{"compound": "KIrAs", "space_group": "P4/nmm", "method": "r2SCAN+rVV10", "net magnetic moment μ [μB/atom]": 0.0}
{"compound": "PdPtTe2", "space_group": "R3m", "method": "r2SCAN+rVV10", "net magnetic moment μ [μB/atom]": 0.0}
{"compound": "CaBe2(PO4)2", "space_group": "P21/c", "method": "r²SCAN", "net magnetic moment μ [μB/atom]": 0.0}
{"compound": "C2PbSc4TlY2", "space_group": "I4/mmm", "method": "r²SCAN", "net magnetic moment μ [μB/atom]": 0.0}
{"compound": "GaMoTi2", "space_group": "Cmcm", "method": "r²SCAN", "net magnetic moment μ [μB/atom]": 0.0}
{"compound": "Rh2Si2TaW", "space_group": "P2_1/m", "method": "r²SCAN", "net magnetic moment μ [μB/atom]": 0.0}
{"compound": "CaCu4Ni", "space_group": "P-6m2", "method": "PBEsol", "net magnetic moment μ [μB/atom]": 0.0}
{"compound": "BiHgMgNa", "space_group": "F-43m", "method": "r²SCAN", "net magnetic moment μ [μB/atom]": 0.0}
{"compound": "Pt2AlTaO8", "space_group": "Imm2", "method": "r²SCAN", "net magnetic moment μ [μB/atom]": 0.0}
{"compound": "Ba2Cu11Mg4", "space_group": "P-3m1", "method": "r²SCAN", "net magnetic moment μ [μB/atom]": 0.0}
{"compound": "BeLi6O4", "space_group": "Cmcm", "method": "r²SCAN", "net magnetic moment μ [μB/atom]": 0.0}
{"compound": "Pb2Pt3Te2", "space_group": "P-3m1", "method": "r2SCAN+rVV10", "net magnetic moment μ [μB/atom]": 0.0}
{"compound": "Li4PdPt3", "space_group": "P-6m2", "method": "r2SCAN+rVV10", "net magnetic moment μ [μB/atom]": 0.0}
{"compound": "AlTaO4 (aluminium tantalate)", "space_group": "P2/c", "method": "PBEsol", "net magnetic moment μ [μB/atom]": 0.0}
{"compound": "Sr4ON2", "space_group": "R-3m", "method": "r2SCAN+rVV10", "net magnetic moment μ [μB/atom]": 0.0}
{"compound": "Na2SnO2 (sodium stannite)", "space_group": "P2_1/c", "method": "r2SCAN+rVV10", "net magnetic moment μ [μB/atom]": 0.0}